DFT results

wurtzite AlN in P63mc, Mg on Al's site next to a vacancy of Al, charge -1, spin 3/2, about Cs symmetry, nucleus: N with 2 Al at 1.83 Å and 1 Mg at 2.02 Å, with the most spin; r2SCAN on HSE06 geometries; ¹⁴N nuclear quadrupole coupling constant: 5.51 MHz; Voronoi spin population of the atom: 0.790 electrons
BN in No. 216, zinc incorporated on the boron sublattice, charge 0, spin 1/2, about C3v symmetry, nucleus: N with 3 B at 1.53 Å and 1 Zn at 1.86 Å, with the most spin; r2SCAN on HSE06 geometries; ¹⁴N nuclear quadrupole coupling constant: 1.04 MHz; Voronoi spin population of the atom: 0.306 electrons